Simulation summary

crystal & symmetry & case & method & result \\
\hline
tetragonal ordered Mg$_{0.5}$Hg$_{0.5}$S & P$\bar{4}$m2 & - & LDA (VWN) & hole effective mass (harmonic mean over directions) 0.315 m0 \\
W2VMo & Fm-3m & on the lattice of Nb2VMo & AM05+SOC & density of states within about 0.2 eV of the Fermi energy 0.458 states/eV per atom \\